First-principles data

Formula	Space group	System	Method	Remark	Result
hexagonal Ga2S3	P61	-2% biaxial strain in the (0001) plane	PBEsol	-	E_strain 4.178 meV atom⁻¹; average of the two in-plane principal stresses (tension taken as positive) -1.693 GPa
rhombohedral VW2N3	No. 155	-	HSE06	-	density of states within about 0.2 eV of the Fermi energy 0.413 states/eV per atom; VRH shear modulus G 234.8 GPa; Hill-averaged Young's modulus 591.9 GPa; C11 720.5 GPa; C12 203.5 GPa; C13 254.2 GPa
In	I4/mmm	-2% uniaxial strain along [001]	r²SCAN	-	product of resistivity and electron mean free path in the ab plane 7.117 10⁻¹⁶ Ω m²; ρ0 × λ (∥ c) 6.816 10⁻¹⁶ Ω m²
tetragonal K2NaZnF6	No. 87	-	PET-MAD-S 1.6 (machine-learned potential)	doubtful	VRH shear modulus G 24.02 GPa; Hill-averaged Young's modulus 61.89 GPa; C11 79.40 GPa; C12 40.07 GPa; C13 26.91 GPa; C33 92.20 GPa